Computed values

* am-InGaZnO4, 10 O atoms (those within 4 Å of the defect) at an O vacancy (charge 0; the missing O was bonded to 1 In, 1 Ga and 2 Zn; nearest metals Ga at 1.8 Å, In at 2.3 Å, Zn at 2.5 Å, Zn at 2.5 Å and Zn at 3.2 Å): r2SCAN (remark: not checked against measurements; a learned potential made the glass) mean initial-state O 1s binding-energy shift (relative to the same atoms without the defect) 0.07 eV